Task: estimate the HSE06+D3 result for PbBi$_{2}$Po$_{4}$ in R-3m (remark: without spin-orbit coupling).
Answer: calculated VBM–CBM gap 0.2 eV

Task: estimate the r²SCAN result for TmCuO$_{2}$ in R-3m.
Answer: ΔE$_{f}$ -2.7 eV/atom

Task: estimate the Boltzmann equation in r2SCAN+rVV10 result for MgGeN$_{2}$ in Pca2$_{1}$.
Answer: proportion of κ$_{L}$ due to wave-like phonon tunnelling at room temperature (Boltzmann equation, r2SCAN) 0.87 %, ratio of largest to smallest principal lattice thermal conductivity at room temperature from the phonon Boltzmann equation at the r²SCAN level 1.09, smallest principal value of the lattice thermal conductivity tensor at room temperature from r²SCAN with van der Waals interactions 45.2 W m-1 K-1, mean relative phonon linewidth at room temperature (BTE, r2SCAN) 0.39 % and mean κ$_{lat}$ at room temperature obtained by solving the phonon Boltzmann equation with r2SCAN force constants 47.83 W m-1 K-1

Q: What does r²SCAN give for VB$_{3}$ in C2/m?
A: The density ρ is 4.49 g/cm³, the E$_{hull}$ (compound itself excluded from the hull) is 35 meV atom⁻¹, the cohesive energy (E$_{coh}$) is 6.36 eV/atom and the density of states at the Fermi energy is 0.18 per eV per atom.